DFT results

Compound  Symmetry  System  Functional  Result  experimental value
GeGaSbS4  I-4m2  -  PET-MAD-S 1.6 (machine-learned potential)  formation energy from the elements -0.3 eV per atom  -
Pd2Si  P-62m  under biaxial strain of -1% in the (0001) plane  DFT-LDA  length of lattice vector a 6.351 Å; c-axis length 3.482 Å; crystal density 9.868 g/cm^3; ⟨dNN⟩ 2.419 Å; shortest Si–neighbor distance in the first coordination shell 2.368 Å; longest Si bond length in the first coordination shell 2.616 Å  unstrained Pd2Si (Fe2P type (C22), P-62m): a = 6.496 Å (Pd-rich limit); unstrained Pd2Si (P-62m): density = 9.6 g/cm³